Computed values

| formula | symmetry | theory | ΔE_mix vs. I-42d GeSi2N4 and I-42d GeSn2N4 [meV/atom] |
|---|---|---|---|
| Ge2SnSi3N8 | C2 | LDA | 50.87 |